Simulation summary

According to DFT-HSE06, HgMg2O3 in R-3m has a formation energy of -1.92 eV/atom. According to PET-OMat-S (machine-learned potential), ordered Ta0.5Nb2.5Ir in I4/mmm has a volume of 17.4 Å³/atom.